{"compound": "a free-standing (101) film of 3 cation layers cut from tetragonal (P42/nmc) HfO2", "system": "indexed on a 3.6 × 3.6 × 5.2 Å cell, bare", "method": "r²SCAN+rVV10", "remark": "not checked against measurements; the k-mesh can miss a band edge", "χ (bulk CBM, two-surface average) [eV]": 2.52}
{"compound": "slab model of the monoclinic Hf₀.₅Zr₀.₅O₂ (111) surface (P21/c, free-standing, 5 cation layers)", "system": "Hf and Zr in alternate planes, with 1 NH3 taken up on each face per 49 Å² cell", "method": "r²SCAN+rVV10", "remark": "not checked against measurements; sensitive to the arrangement of H; the k-mesh can miss a band edge", "χ (bulk CBM, two-surface average) [eV]": 1.83}